Calculated properties

| formula | space group | system | theory | remark | result |
|---|---|---|---|---|---|
| AlCp adsorbed on Al-terminated NiAl(100) | - | - | rev-vdW-DF2 | this method missed its lab check on binding energies; an adsorbate's ring lies on the surface, and has nearly left its metal | Gibbs free energy change on adsorption (harmonic) at 200 °C and 10 Pa -1.24 eV; Gibbs free energy change on adsorption (harmonic) at 300 °C and 10 Pa -0.95 eV; Gibbs free energy change on adsorption (harmonic) at 400 °C and 10 Pa -0.67 eV |
| tantalum(III) nitride | P-6m2, hexagonal | interstitial Cl diffusion, at the energy minimum Cl displaces one N atom and sits on its lattice site | r2SCAN+rVV10 on rescaled r2SCAN geometries | not checked against measurements; the small cell strains the interstitial, raising its energy; the small cell strains the saddle, raising its energy; a lower path may have been missed; reaching this path from the most stable site may cost more | Em (3D diffusion, without ZPE) 4.59 eV; 3D diffusion barrier with r2SCAN zero-point correction 4.57 eV |
| gaseous Te(tBu)2 | - | name: bis(tert-butyl)tellurium | G0W0@ωB97X-D3(BJ)//ωB97X-D3(BJ) | not checked against measurements | binding energy of occupied level 8 counted down from the HOMO, degenerate levels counted once 13.9 eV; binding energy of occupied level 9 counted down from the HOMO, degenerate levels counted once 14.6 eV; binding energy of occupied level 10 counted down from the HOMO, degenerate levels counted once 15.0 eV; binding energy of occupied level 11 counted down from the HOMO, degenerate levels counted once 15.3 eV; binding energy of occupied level 12 counted down from the HOMO, degenerate levels counted once 15.7 eV; binding energy of occupied level 13 counted down from the HOMO, degenerate levels counted once 17.3 eV |
| F-terminated monoclinic HfO2(001) (7.6 bridging F/nm²) | - | surface Hf atom (bonded to 4 O, 2 F and H; 1.1 Å below the adsorbate-free surface's top heavy atom) beside intact adsorbed Si2H6, adsorption density 0.95 nm⁻² | r2SCAN ΔSCF on r2SCAN+rVV10 geometries | its lab check passed, but had no case like this; one of several forms of this termination; the surface is metastable, as it has a lower form; its calibration, in a metal, may not carry over; less sure for a transition metal in a compound | binding energy Eb of the hafnium 4f7/2 level with respect to the vacuum level of the surface without adsorbates (calibrated to one measured line) 22.66 eV |
| Ga2O3 in the amorphous phase | - | O atom (bonded to 3 Ga; 3.63 Å from the defect) (the lower in coupling of 2 such) at an O vacancy (charge +2; the missing O was bonded to 3 Ga; nearest metals Ga at 1.7 Å, Ga at 2.1 Å, Ga at 2.8 Å, Ga at 3.1 Å and Ga at 3.6 Å) | LAK on r2SCAN geometries | such values missed their lab check; a learned potential made the glass; includes a lasting rearrangement of the glass | electric quadrupole coupling constant C_Q of the O-17 nucleus 5.19 MHz |
| aqueous conversion of [Sc(C2O4)2(H2O)3]⁻ (pentagonal bipyramidal, singlet, ligand bound by 4 carboxyl O) to [Sc(C2O4)2(H2O)2]⁻ (octahedral, singlet, ligand bound by 4 carboxyl O) | - | balanced by liquid water; ligand, in any protonation state: oxalate | LC-ωPBE-D3(BJ)/SMD//B3LYP-D4 with no outer waters | not checked against measurements | standard Gibbs energy change at 25 °C -3.9 kJ mol⁻¹ |
| amorphous In-Zn oxide (In:Zn = 1:5) | - | O atom (bonded to 1 In and 3 Zn; 2.94 Å from the defect) at an O vacancy with one H 2.3 Å away (charge -1; as H on metal; the missing O was bonded to 1 In and 4 Zn; the metals nearest to the vacant site are Zn at 1.5 Å, Zn at 1.7 Å, Zn at 2.0 Å, Zn at 2.4 Å and In at 2.4 Å) | DFT (r2SCAN) | such values missed their lab check; a learned potential made the glass; it may ionize in a larger cell; metals trap two of the electrons, and in HSE06 such forms are almost never as stable as charge +1 | electric quadrupole coupling constant C_Q of the O-17 nucleus -2.90 MHz; quadrupolar asymmetry 0.20 |
| gas-phase conversion of Ti(CH3)Cl3 to Ti(CH3O)Cl3 via protonolysis by CH3OH with release of CH4 | - | - | transition-state theory with Eckart tunneling on CCSD(T)//ωB97X-D3(BJ) | the same calculation in ωB97M-V missed its lab check on rates; its basis overbinds saddles with such heavy atoms, so the barrier is probably too low | log10 k_HPL at 100 °C (k in cm³/molecule/s) -19.2; log10 k_HPL at 200 °C (k in cm³/molecule/s) -18.3; log10 k_HPL at 300 °C (k in cm³/molecule/s) -17.7; log10 k_HPL at 400 °C (k in cm³/molecule/s) -17.2 |